Task: estimate the r2SCAN+rVV10 result for a surface O atom (bonded to 4 Mg, and to W of the adsorbate; 0.5 Å above the adsorbate-free surface's top heavy atom) beside intact adsorbed W(NtBu)2(NMe2)2 on bare MgO (100) substrate (θ = 0.57 nm⁻²).
Answer: d_min(O–Mg) 2.18 Å, longest O–Mg bond length 2.31 Å and length of the O-W bond to the adsorbed species 2.12 Å